Simulation summary

Within WC, Ba2STe in R3m is found to have a calculated band gap of 1.64 eV.
MgCu2SiTe4 in I-42m was studied in HSE06, where its calculated band gap equals 1.63 eV.